Simulation summary

We ran PET-OMat-S (machine-learned potential) on Hf2ZrTi2N5 (space group I4/mmm, no. 139) ((001) in-plane biaxial strain of +1.5%) and found that its volume is 11.3 Å³/atom.